DFT results

Task: estimate the r2SCAN result for PrIr4B4 in P42/n.
Answer: EFG tensor eigenvalue Vzz for B 1.32 ×10²¹ V/m², η of the EFG at B 0.71, absolute value of the nuclear quadrupole coupling constant of boron 1.30 MHz and highest nuclear quadrupole resonance frequency of boron 0.701 MHz

Q: What does r2SCAN give for TlNb(AsO4)2 in P-3m1?
A: The EFG tensor eigenvalue Vzz for Tl is 5.82 ×10²¹ V/m², the η of the EFG at Tl is 0.00, the EFG tensor eigenvalue Vzz for Nb is 0.94 ×10²¹ V/m², the η of the EFG at Nb is 0.00, the absolute value of the nuclear quadrupole coupling constant of niobium is 7.31 MHz and the highest nuclear quadrupole resonance frequency of niobium is 1.22 MHz.

Task: estimate the r2SCAN result for CsPbBrF2 in Cmcm.
Answer: EFG tensor eigenvalue Vzz for Br -1.81 ×10²¹ V/m², η of the EFG at Br 0.59, absolute value of the nuclear quadrupole coupling constant of bromine 13.5 MHz, highest nuclear quadrupole resonance frequency of bromine 7.13 MHz, EFG tensor eigenvalue Vzz for F 5.39 ×10²¹ V/m² and η of the EFG at F 0.78

Task: estimate the r2SCAN result for Nb5Pt4Zn in P4/mmm.
Answer: EFG tensor eigenvalue Vzz for Zn -3.81 ×10²¹ V/m², η of the EFG at Zn 0.00, absolute value of the nuclear quadrupole coupling constant of zinc 11.2 MHz and highest nuclear quadrupole resonance frequency of zinc 3.37 MHz

Q: What does r2SCAN give for CrTiVTe4 in Cm?
A: The EFG tensor eigenvalue Vzz for Cr is -0.19 ×10²¹ V/m², the η of the EFG at Cr is 0.16, the absolute value of the nuclear quadrupole coupling constant of chromium is 0.679 MHz, the highest nuclear quadrupole resonance frequency of chromium is 0.341 MHz, the EFG tensor eigenvalue Vzz for Ti is 2.80 ×10²¹ V/m² and the η of the EFG at Ti is 0.60.

Task: estimate the r²SCAN+rVV10 result for Rb2KAlP2 in Ibam.
Answer: EFG tensor eigenvalue Vzz for P -3.75 ×10²¹ V/m² and η of the EFG at P 0.01

Task: estimate the r²SCAN+U result for Sr3Fe2O8 in R-3m.
Answer: EFG tensor eigenvalue Vzz for Fe -11.6 ×10²¹ V/m² and η of the EFG at Fe 0.00

Q: What does r2SCAN give for SrGe in Cmcm?
A: The EFG tensor eigenvalue Vzz for Ge is -10.9 ×10²¹ V/m², the η of the EFG at Ge is 0.73, the absolute value of the nuclear quadrupole coupling constant of germanium is 51.5 MHz and the highest nuclear quadrupole resonance frequency of germanium is 8.20 MHz.

Q: What does r²SCAN+U give for Sr2Mn(PO4)(P2O7) in P21/c?
A: The EFG tensor eigenvalue Vzz for Mn is -2.74 ×10²¹ V/m², the η of the EFG at Mn is 0.16, the absolute value of the nuclear quadrupole coupling constant of manganese is 21.9 MHz and the highest nuclear quadrupole resonance frequency of manganese is 6.52 MHz.

Task: estimate the r2SCAN result for YNb4S8 in P63/mmc.
Answer: EFG tensor eigenvalue Vzz for Y -9.22 ×10²¹ V/m² and η of the EFG at Y 0.00

Task: estimate the r2SCAN result for Fe5Rh2Pd2 in C2/m.
Answer: EFG tensor eigenvalue Vzz for Rh -1.86 ×10²¹ V/m², η of the EFG at Rh 0.90, EFG tensor eigenvalue Vzz for Pd -2.50 ×10²¹ V/m², η of the EFG at Pd 0.23, absolute value of the nuclear quadrupole coupling constant of palladium 39.9 MHz and highest nuclear quadrupole resonance frequency of palladium 11.9 MHz

Task: estimate the r²SCAN+rVV10 result for Rb3AcO3 in Imma.
Answer: EFG tensor eigenvalue Vzz for Ac 73.3 ×10²¹ V/m² and η of the EFG at Ac 0.59

Task: estimate the r²SCAN+rVV10 result for Al2Se2BrCl in Cm.
Answer: EFG tensor eigenvalue Vzz for Br 31.0 ×10²¹ V/m², η of the EFG at Br 0.14, absolute value of the nuclear quadrupole coupling constant of bromine 232 MHz, highest nuclear quadrupole resonance frequency of bromine 116 MHz, EFG tensor eigenvalue Vzz for Cl 13.2 ×10²¹ V/m² and η of the EFG at Cl 0.08

Q: What does r2SCAN give for ScRh2Ga in P4/mmm?
A: The EFG tensor eigenvalue Vzz for Sc is -0.09 ×10²¹ V/m², the η of the EFG at Sc is 0.00, the absolute value of the nuclear quadrupole coupling constant of scandium is 0.453 MHz, the highest nuclear quadrupole resonance frequency of scandium is 0.097 MHz, the EFG tensor eigenvalue Vzz for Rh is -6.75 ×10²¹ V/m² and the η of the EFG at Rh is 0.33.

Q: What does r2SCAN give for Cu3Mn3Se8 in R-3m?
A: The EFG tensor eigenvalue Vzz for Mn is 0.89 ×10²¹ V/m², the η of the EFG at Mn is 0.73, the absolute value of the nuclear quadrupole coupling constant of manganese is 7.14 MHz and the highest nuclear quadrupole resonance frequency of manganese is 1.97 MHz.

Task: estimate the r2SCAN result for PuMg2H7 in P41212.
Answer: EFG tensor eigenvalue Vzz for Mg 0.32 ×10²¹ V/m², η of the EFG at Mg 0.91, absolute value of the nuclear quadrupole coupling constant of magnesium 1.56 MHz and highest nuclear quadrupole resonance frequency of magnesium 0.417 MHz